With r2SCAN+rVV10, we obtain for the reaction [C2H3O2]* + Ru(C6H6)(chd) → [C2H3O2]Ru(C6H6)* + chd (Ru(C6H6)(chd) = (benzene)(1,3-cyclohexadiene)ruthenium) at a full inhibitor layer of acetic acid (bound by AcOH + OH* → C2H3O2* + H2O; 3.4 per nm²), less one molecule per cell, on a-SiO2 with an OH site density of 4.1 sites/nm² (supercell area of 1.45 nm²) (remark: not checked against measurements; one patch of a glass that a learned potential made; other bonds change too; the slab has a lower form) a reaction energy from the separated reactants to the separated products of 0.36 eV.

With hybrid DFT (HSE06), we obtain for substitutional F on the O site in amorphous In-Ga-O (In:Ga = 2:1) (parent site O, CN = 3: Ga (1.83 Å), In (2.03 Å), In (2.11 Å)) (remark: a learned potential made the glass; not checked against measurements; one site in one model; the ion has left its site, so it's more like an interstitial near a neutral vacancy) a (+/−) CTL below the CBM of -0.98 eV.

With PBE0-D3(BJ)//ωB97X-D3(BJ), we obtain for the gas-phase dissociative electron attachment e⁻ + AlPhCl → AlCl + Ph⁻ (remark: not checked against measurements) a thermodynamic energy threshold E_thr at 0 K of 1.06 eV.

Calculations on interstitial N in bixbyite In2O3 [Ia-3] (charge +3) with DFT (r2SCAN) (remark: such values missed their lab check, which had only other elements) yield an initial-state In 3d core-level binding energy shift relative to the pristine crystal for an atom 2.7 Å from the defect center of 1.63 eV, an initial-state In 3d core-level binding-energy shift relative to the perfect crystal (single atom 2.8 Å from the defect center, lower value of the 2 inequivalent sites at that distance) of 1.08 eV, an indium 3d initial-state chemical shift in binding energy, referenced to the perfect lattice and averaged over the 2 atoms in the higher-valued of 2 distinct sets lying 2.8 Å from the centre of the defect of 1.37 eV and an initial-state contribution to the In 3d XPS binding-energy shift from the pristine crystal, averaged over 2 atoms 2.9 Å from the defect centre of 1.36 eV.

With r2SCAN on r2SCAN+rVV10 geometries, we obtain for an O atom (bonded to Ru, and to Si of the surface; one of 2 alike) of intact adsorbed RuO4 on H-terminated Si(111) (one H per top-layer Si atom) (areal coverage of 0.87 per square nanometer) (remark: at best metastable, as a reacted form is lower; a bond of the surface opens) a ground-state QTAIM charge of O of -1.14 e and a range of initial-state O 1s core-level shifts among like atoms (max − min) of 0.19 eV.

Calculations on tin-doped o-HfO2 (Pbcn), dopant content 25% of cation sites (stress-free, Hf24Sn8O64 SQS supercell, one configuration) with DFT (LDA) (remark: not checked against measurements) yield a pseudocubic short-axis length of 4.859 Å, a bpc (apc ≤ bpc ≤ cpc) of 5.151 Å and a longest pseudocubic lattice constant of 5.646 Å.

Calculations on a free-standing (110) slab, 2.4 nm thick, of CoAl (cobalt aluminide) [No. 221] (12 ML, T = 300 K, I ∥ [1-10]) with DFT-PBEsol (remark: not checked against measurements) yield a conductance per unit width in the ballistic limit (Fermi energy shifted by -0.2 eV) of 13.2 G₀/nm, a conductance per unit width in the ballistic limit (Fermi energy shifted by -0.1 eV) of 11.4 G₀/nm, a conductance per unit width in the ballistic limit (Fermi energy shifted by +0.1 eV) of 13.3 G₀/nm and a conductance per unit width in the ballistic limit (Fermi energy shifted by +0.2 eV) of 17.5 G₀/nm.

Calculations on tellurium diffusion in bulk face-centered cubic silver with DFT (r2SCAN) (remark: this method missed its lab check) yield an activation energy for diffusion (including any defect formation energy) of 1.19 eV.

With harmonic transition-state theory on optB88-vdW//rev-vdW-DF2, we obtain for loss of one H atom from adsorbed CHCHCHCHCHCH2CHC to the surface, forming CHCHCHCHCHCHCHC* and H*, on Al-terminated CuAl2(001) (θ phase) (remark: the same calculation in rev-vdW-DF2 missed its lab check on barriers) a base-10 logarithm of the forward reaction rate constant in s⁻¹ at 200 °C of 3.6, a base-10 logarithm of the forward reaction rate constant in s⁻¹ at 300 °C of 5.4, a base-10 logarithm of the forward reaction rate constant in s⁻¹ at 400 °C of 6.6 and a log10(k_rev/s⁻¹) at 300 °C, per site at unit coverages of 5.0.

Calculations on the point defect Ta_i in t-tellurium with r2SCAN+rVV10 (remark: the spin is unsure; a lower state may be missing) yield a no. of unpaired electrons for defect charge +3 of 0.0, a no. of unpaired electrons for defect charge +2 of 1, a no. of unpaired electrons for defect charge +1 of 0.0, a no. of unpaired electrons for defect charge 0 of 1, a no. of unpaired electrons for defect charge -1 of 0.0 and a local magnetic moment on the Ta atom in charge state +2, within its PAW sphere of 0.38 μ_B.

With DFT (r2SCAN), we obtain for Ru at the Σ = 5 (310)[001] symmetric tilt grain boundary in bcc Mo (replacing Mo, 3.19 solute atoms per nm²) a shortest ruthenium-molybdenum distance of 2.47 Å, a q_Bader(Ru solute) of -0.81 e and an extra boundary-normal displacement of the grains compared with the clean boundary (positive = expansion) of -0.04 Å.

With HISS, we obtain for the point defect Si_N in wurtzite gallium(III) nitride [No. 186] (total spin moment of 1 μB in the +4 charge state and 0 μB in the +3 charge state, with a metastable structure in the +4 charge state) (remark: it has rearranged away from the named sites; one charge is never the lowest (negative U); the same atoms are lower as another defect; an unsure charge correction; this method missed its lab check) a (4+/3+) CTL above the VBM of 1.02 eV and a (4+/3+) CTL below the CBM of 3.04 eV.

Calculations on P on Ga's site in zinc-blende GaSb [F-43m] (in the growth that favours it most, with chemical potentials relative to the elements of -0.61 eV for P and -0.42 eV for Ga) with r2SCAN+rVV10 with HSE06 band edges (remark: an unsure finite-size correction; not checked against measurements) yield a formation energy E_f of the defect with charge +2 for a Fermi level at the top of the valence band of 1.73 eV, a formation energy E_f of the defect with charge +1 for a Fermi level at the top of the valence band of 1.89 eV, a formation energy E_f of the defect with charge 0 for a Fermi level at the top of the valence band of 2.40 eV, a formation energy E_f of the defect with charge -1 for a Fermi level at the top of the valence band of 3.50 eV, a formation energy E_f of the defect with charge -2 for a Fermi level at the top of the valence band of 4.51 eV and a defect formation energy with EF halfway between the VBM and CBM of 2.33 eV.

With scalar-relativistic MP2, we obtain for the isolated neutral Ti–La diatomic system (lowest-energy state found, classical scattering from the repulsive branch, as a function of c.m. collision energy) (remark: not checked against measurements; less sure, as one determinant describes the pair poorly; far from CCSD(T), as second order isn't enough) a momentum transfer cross-section σmt at a collision energy of 100 eV of 4.50 Å², a momentum transfer cross-section σmt at a collision energy of 300 eV of 2.80 Å², a momentum transfer cross-section σmt at a collision energy of 1000 eV of 1.47 Å² and a momentum transfer cross-section σmt at a collision energy of 3000 eV of 0.765 Å².

With rev-vdW-DF2, we obtain for Al(CH3)Cl(ads) → Al(CH3)(ads) + Cl(ads) on Al3Sc(111) with mixed Al/Sc termination an Al–Cl distance in the transition state, breaking bond of 3.18 Å, a rigid-slab imaginary frequency at the first-order saddle point, given as a positive number of 42 cm^-1, a q_ads(TS), net Bader charge of -0.43 e and a ZPE correction to the forward barrier of -0.02 eV.

Calculations on the gas-phase dissociative ionization e⁻ + GeH2Me → GeHMe⁺ + H + 2 e⁻ with PBE0-D3(BJ)//ωB97X-D3(BJ) (remark: not checked against measurements) yield a thermodynamic energy threshold E_thr at 0 K of 10.66 eV.

Calculations on the point defect Mn_Hf in baddeleyite-type hafnium dioxide (spin-polarized, total moment 4 μB at charge state +1 and 3 μB at charge state 0) with hybrid DFT (HSE06) (remark: the spin is unsure; such energies were too low in their lab check) yield an Eem for electron capture at q = +1 (vertical, if radiative) of 3.99 eV.

With DFT-PBEsol, we obtain for Ni substituting for Al at the Σ3 (111)[1-10] symmetric tilt grain boundary in RhAl with the CsCl structure (solute coverage of one atom per 0.61 nm²) (remark: not checked against measurements; the fracture surfaces are metastable) a Rice-Wang strengthening energy per solute atom (positive = strengthening, negative = embrittling), solute left at its as-cleaved site of 0.95 eV.

Calculations on a near-interface N-Ga3 dangling bond for Al2SiO5 on GaN(0001) (1.1 Å into the GaN from interface 2, the N face, (000-1), of GaN against Al2SiO5, total charge +1, reaction: among the atoms of N-H + H on an anion, a step that breaks N-H, Al-O, O-H, O-Al, Al-O and Al-O and forms N-H, Al-O, O-Al, Al-O, O-Al and O-H) with hybrid DFT (HSE06) (remark: one path at one site in one model; a more direct path may be much lower; an end point may not be fully relaxed; more than one step, with one saddle converged; not checked against measurements) yield an E(TS) − E(neutral DB) − E(H2, gas) − E(hole at GaN VBM) of -2.90 eV.

Calculations on the reaction Ti(NH3)Br* → Ti(NH2)Br* + H* on N/Ti-terminated TiN(100) with rev-vdW-DF2 (remark: this method puts whole depositions too far uphill) yield a ΔE_rxn (species adsorbed separately) of -0.79 eV.

With HISS, we obtain for Cl on O's site in amorphous In-Ga-Zn oxide (In:Ga:Zn = 2:1:2) (at an O site originally bonded to Zn at 1.88 Å, Ga at 2.07 Å, In at 2.16 Å, In at 2.34 Å) (remark: a learned potential made the glass; not checked against measurements; one site in one model) a (+/−) CTL below the CBM of -0.25 eV.

With RPBE, we obtain for Nb at the coincidence interface of Cu(111) with β-Si3N4(0001) (one solute atom per 0.50 nm², matched at 9:1 surface cells, rotated by 0°, Si3N4 strained by -0.3% and -0.3%) (remark: the same calculation in r2SCAN missed its lab check; an idealized interface, with no sites tried inside the Si3N4; the conductor would break within itself first; the fracture surfaces are metastable) a Rice-Wang change in cleavage work per impurity atom (negative when embrittling), impurity left on the Cu side of the cleaved interface of 0.82 eV.

Calculations on AlF3(ads) on Rh(211) with rev-vdW-DF2 (remark: this method missed its lab check) yield an adsorption energy (negative values indicate binding) of -1.71 eV and a formation energy w.r.t. Al(s) + HF(g) + H2(g) of -5.43 eV.

With PBE0-D3(BJ), we obtain for the gas-phase reaction Hf(OH)2 → Hf(OH) + OH (remark: not checked against measurements; spin-orbit coupling is treated only roughly) a bond dissociation enthalpy, ΔH_298 of 541.9 kJ mol⁻¹ and an entropy of reaction at 298 K and 1 bar of 145 J/(mol K).